DFT results

PdCu3As2 (P-4m2), (001) facet, 11.8 Å film by PW91 → electronic DOS in a window of about ±0.2 eV centered on the Fermi energy 0.451 states/eV per atom